| Compound | System | Theory | Remark | Result |
|---|---|---|---|---|
| reaction SiH$_{2}$Cl$_{2}$* → SiHCl$_{2}$* + H* on Si-terminated MnP-type RhSi(011) (axes b < a < c) precovered with 8.8 Cl per nm² | 1.58 nm² cell | RPBE//rev-vdW-DF2 | the reactant is unbound in this method, so this means little | activation energy (E$_{a}$) relative to the adsorbed reactant state 1.93 eV |
| the reaction MoBr4* → MoBr3* + Br* on Mo(110) precovered with 10.7 O per nm² | 1.12 nm² cell | rev-vdW-DF2 | this method missed its lab check on clean surfaces' barriers; a bond is so stretched that an adsorbate may be little more than its pieces; the layer rearranges into a higher form than its reference, and a lower one may exist; it may split as it lands; the layer has a lower arrangement that the search missed | activation energy (E$_{a}$) relative to the adsorbed reactant state 0.07 eV |
| elementary step CoI$_{2}$* → CoI* + I* at the Co/Si-terminated (110) surface of CoSi$_{2}$ | - | rev-vdW-DF2 | this method missed its lab check; DFT didn't follow the whole path | activation energy (E$_{a}$) relative to the adsorbed reactant state 0.08 eV |
| Al(CH$_{2}$CHCH$_{2}$)I$_{2}$* → AlI$_{2}$* + CH$_{2}$CHCH$_{2}$* on Al-terminated NiAl(100) | - | r2SCAN+rVV10//rev-vdW-DF2 | the same calculation in rev-vdW-DF2 missed its lab check | activation energy (E$_{a}$) relative to the adsorbed reactant state 0.41 eV; transition-state level on the energy profile, with the gas-phase reactant as zero -3.52 eV |
| Al(CH$_{3}$)$_{3}$* → Al(CH$_{3}$)$_{2}$* + CH$_{3}$* on Pt(111) | - | optB88-vdW//rev-vdW-DF2 | the same calculation in rev-vdW-DF2 missed its lab check; a bond is so stretched that an adsorbate may be little more than its pieces; a reactant or product has no intact minimum; further bonds break past the saddle | activation energy (E$_{a}$) relative to the adsorbed reactant state 0.04 eV |
| Al(CH$_{3}$)F* → AlF* + CH$_{3}$* on Al-terminated Ni$_{2}$Al$_{3}$(10-11) | - | optB88-vdW//rev-vdW-DF2 | the same calculation in rev-vdW-DF2 missed its lab check; the barrier may be too low, as DFT didn't follow the whole path | activation energy (E$_{a}$) relative to the adsorbed reactant state 0.48 eV |
| surface reaction BH$_{2}$N(C(CH$_{3}$)(NCH$_{3}$))(CH$_{3}$)(ads) → Me-amd(ads) + BH$_{2}$(ads) on Ru(10-11) | Me-amd: N,N'-dimethylacetamidinate | r2SCAN+rVV10//rev-vdW-DF2 | the same calculation in rev-vdW-DF2 missed its lab check; a lower, chelated state may have been missed | activation energy (E$_{a}$) relative to the adsorbed reactant state 1.16 eV |
| the reaction AlH2(hfac)* → AlH2* + hfac* on Al/Cu-terminated η2-CuAl(001) (axes b < c < a) | hfac: hexafluoroacetylacetonate | rev-vdW-DF2 | this method missed its lab check; only an estimate, as no saddle converged | activation energy (E$_{a}$) relative to the adsorbed reactant state 1.27 eV; transition-state level on the energy profile, with the gas-phase reactant as zero -2.10 eV |
| the reaction CHCCC* → CCCC* + H* on Al/Ru-terminated RuAl(110) | - | RPBE//rev-vdW-DF2 | - | activation energy (E$_{a}$) relative to the adsorbed reactant state 0.69 eV |
| SiHCl$_{3}$* → SiCl$_{3}$* + H* on the Ni/Si-terminated NiSi(010) surface (lattice parameters b < a < c) | - | rev-vdW-DF2 | this method missed its lab check | activation energy (E$_{a}$) relative to the adsorbed reactant state 0.01 eV; transition-state level on the energy profile, with the gas-phase reactant as zero -1.01 eV |
| Rh(CH$_{2}$CHCH$_{2}$)(CH$_{2}$CHCH)* → Rh(CH$_{2}$CHCH$_{2}$)* + CH$_{2}$CHCH* on Rh(100) | - | r2SCAN+rVV10//rev-vdW-DF2 | the same calculation in rev-vdW-DF2 missed its lab check | activation energy (E$_{a}$) relative to the adsorbed reactant state 0.24 eV |
| reaction Ir(EtCp)(cod)* → Ir(cyclo[CCH2CH2CHCHCH2CH2CH])(EtCp)* + H* on Ir(211) precovered with 7.7 O per nm² | 1.82 nm² cell, cod: 1,5-cyclooctadiene | rev-vdW-DF2 | this method missed its lab check on clean surfaces' barriers; the barrier may be too high, as the path starts above the reactants' lowest state | activation energy (E$_{a}$) relative to the adsorbed reactant state 2.09 eV |
| elementary step N(CH$_{3}$)$_{2}$* → CH$_{3}$NCH$_{2}$* + H* at the Si/Ti-terminated (0001) surface of Ti$_{5}$Si$_{3}$ | - | r2SCAN+rVV10//rev-vdW-DF2 | the same calculation in rev-vdW-DF2 missed its lab check; run without spin, with rev-vdW-DF2's change with spin added; the program warned about an electronic state; the saddle has no imaginary mode on a rigid slab; the saddle is mainly another motion than the bond's breaking | activation energy (E$_{a}$) relative to the adsorbed reactant state 0.81 eV |
| reaction CCHCHCC* → CHCHC* + C2* on Al-terminated D0₂₃-ZrAl$_{3}$(110) | - | optB88-vdW//rev-vdW-DF2 | the same calculation in rev-vdW-DF2 missed its lab check | activation energy (E$_{a}$) relative to the adsorbed reactant state 1.50 eV |
| the reaction MoO2Br2* → MoOBr2* + O* on Si-terminated tetragonal MoSi2(112) precovered with 4.0 N(CH3)2 per nm² | 1.24 nm² cell | rev-vdW-DF2 | this method missed its lab check on clean surfaces' barriers; the surface itself rearranges | activation energy (E$_{a}$) relative to the adsorbed reactant state 0.32 eV; transition-state energy relative to that on the clean surface, both referenced to the gas phase 0.52 eV |
| H loss from AlH(CH$_{3}$)$_{2}$* to give Al(CH$_{3}$)$_{2}$* and H* on the Al-terminated (110) facet of Al$_{3}$Ta already carrying 17.9 Ta adatoms per nm² | 1.4 nm² cell | rev-vdW-DF2 | this method missed its lab check on clean surfaces' barriers; it may split as it lands | activation energy (E$_{a}$) relative to the adsorbed reactant state 0.23 eV |
| the reaction HfCp(NH)* → Hf(NH)* + (Cp)* on Hf/N-terminated HfN(100) | - | optB88-vdW//rev-vdW-DF2 | the same calculation in rev-vdW-DF2 missed its lab check | activation energy (E$_{a}$) relative to the adsorbed reactant state 1.50 eV |
| reaction Sc(Me-amd)Cp2* → ScCp2* + Me-amd* on Al/Sc-terminated Al3Sc(111) precovered with 6.9 CH3 per nm² | 2.03 nm² cell, Me-amd: N,N'-dimethylacetamidinate | rev-vdW-DF2 | this method missed its lab check on clean surfaces' barriers; the layer rearranges into a higher form than its reference, and a lower one may exist; DFT didn't follow the whole path | activation energy (E$_{a}$) relative to the adsorbed reactant state 2.74 eV; transition-state level on the energy profile, with the gas-phase reactant as zero 2.05 eV |
| reaction Al(CH$_{3}$)$_{2}$Cl* → Al(CH$_{3}$)Cl* + CH$_{3}$* on Al/Rh-terminated RhAl(110) precovered with 11.9 F per nm² | 1.01 nm² cell | rev-vdW-DF2 | this method missed its lab check on clean surfaces' barriers; the surface itself rearranges; the layer rearranges into a higher form than its reference, and a lower one may exist; an adsorbed state may be short-lived; it may split as it lands; the layer has a lower arrangement that the search missed; the saddle has no imaginary mode on a rigid slab; may include a further rebuilding of the surface | activation energy (E$_{a}$) relative to the adsorbed reactant state 0.00 eV |
| the reaction Si3H8* → SiH3SiHSiH3* + H* on Si-terminated Mo3Si(110) precovered with 8.9 Cl per nm² | 1.35 nm² cell | optB88-vdW//rev-vdW-DF2 | the same calculation in rev-vdW-DF2 missed its lab check on clean surfaces' barriers; the saddle has no imaginary mode on a rigid slab; the layer rearranges into a higher form than its reference, and a lower one may exist; the barrier may be too low, as DFT didn't follow the whole path; the saddle is mainly another motion than the bond's breaking | activation energy (E$_{a}$) relative to the adsorbed reactant state 2.61 eV; transition-state level on the energy profile, with the gas-phase reactant as zero 2.12 eV |
| the reaction SiN(CH3)2* → N(CH3)2* + Si* on Ru/Si-terminated CsCl-type RuSi(110) precovered with 6.2 C per nm² | 0.97 nm² cell | optB88-vdW//rev-vdW-DF2 | the same calculation in rev-vdW-DF2 missed its lab check on clean surfaces' barriers; the surface itself rearranges; the layer rearranges into a higher form than its reference, and a lower one may exist; an adsorbed state may be short-lived; the saddle has no imaginary mode on a rigid slab; may include a further rebuilding of the surface; the barrier may be too low, as DFT didn't follow the whole path; the saddle is mainly another motion than the bond's breaking | activation energy (E$_{a}$) relative to the adsorbed reactant state 0.74 eV |
| Br loss from TiBr$_{4}$* to give TiBr$_{3}$* and Br* on the Al-terminated (110) facet of Al$_{3}$Ti already carrying 17.1 H adatoms per nm² | 1.4 nm² cell | optB88-vdW//rev-vdW-DF2 | the same calculation in rev-vdW-DF2 missed its lab check on clean surfaces' barriers; the layer rearranges into a higher form than its reference, and a lower one may exist; the search may have missed a lower arrangement of the layer | activation energy (E$_{a}$) relative to the adsorbed reactant state 0.59 eV |
| elementary step Ta(NH$_{2}$)I$_{5}$* → Ta(NH)I$_{5}$* + H* on the N-terminated (10-11) surface of ε-phase TaN | - | RPBE//rev-vdW-DF2 | only an estimate, as no saddle converged | activation energy (E$_{a}$) relative to the adsorbed reactant state 0.41 eV |